Calculated properties

Within r²SCAN, AuCu in Pm-3m (biaxially strained by +2.4% in the (001) plane, cell otherwise fixed) is found to have a density of states within about 0.2 eV of the Fermi energy of 0.302 states/eV per atom, a mean carrier speed at the Fermi energy of 10.86 10⁵ m/s, an E<sub>strain</sub> of 12.97 meV/atom and an average in-plane stress (tensile positive) of 6.160 GPa.
Within MACE-MPA-0 (machine-learned potential), ZrSc<sub>5</sub>Ru<sub>8</sub>In<sub>2</sub> in P2/m is found to have a lowest zone-centre optic mode frequency (negative when imaginary) of 88.96 cm⁻¹.
Within HSE, CsHg<sub>2</sub>AlTe<sub>4</sub> in I222 is found to have a computed energy gap of 2.16 eV.
La<sub>4</sub>SbSe<sub>2</sub>S in Fmmm was studied in vdW-DF2 (remark: doubtful: it includes the strain energy of another functional's geometry), where its formation energy equals -1.83 eV/atom.